First-principles data

Calculations on SrRu₂Ga₃ (No. 63) with r2SCAN meta-GGA yield an elastic tensor component C44 of 74.1 GPa, an elastic tensor component C55 of 25.8 GPa and an elastic tensor component C66 of 33.9 GPa.

Calculations on K₂AtBr (No. 166) with r²SCAN + SOC yield a valence-band spin splitting of 0.00 meV, an α (VB spin splitting) of 0.00 eV Å, a conduction-band spin splitting Δ_c of 0.00 meV and a spin-splitting coefficient α_CB of 0.00 eV Å.

Calculations on YScRuIn (No. 99) with r2SCAN meta-GGA yield a Fermi-level density of states of 0.39 per eV per atom.

With r2SCAN meta-GGA, we obtain for Cr₂MnC (No. 63) an elastic tensor component C44 of 124 GPa, an elastic tensor component C55 of 179 GPa and an elastic tensor component C66 of 121 GPa.

With r2SCAN meta-GGA, we obtain for Hf₂BBi (No. 166) an electronic density of states N(E_F) with SO coupling of 0.58 per eV per atom.

With r2SCAN meta-GGA, we obtain for Li₃Pm₂TbSe₆ (No. 12) (remark: 4f levels left out) a hull distance of 1 meV/atom and a crystal density of 5.40 g/cm^3.

With r2SCAN meta-GGA, we obtain for Al₁₀Si₂O₁₉ (No. 36) a 3p orbital population per Al atom (occupied states) of 0.7, a mean energy of the filled aluminum 3p states measured from the valence band edge of -4.47 eV, a 3p orbital population per Si atom (occupied states) of 0.9, a mean energy of the filled silicon 3p states measured from the valence band edge of -6.16 eV, a 2p orbital population per O atom (occupied states) of 5.2 and a mean energy of the filled oxygen 2p states measured from the valence band edge of -3.68 eV.

Calculations on CaSc₂MgAu₄ (No. 166) with r2SCAN meta-GGA yield a magnitude of the Sc quadrupole coupling constant of 11.9 MHz, a max. NQR freq. (Sc) of 2.55 MHz, a principal component of the electric field gradient at the magnesium site of -0.14 ×10²¹ V/m², an electric field gradient asymmetry η at the magnesium nucleus of 0.00, a magnitude of the Mg quadrupole coupling constant of 0.683 MHz and a max. NQR freq. (Mg) of 0.205 MHz.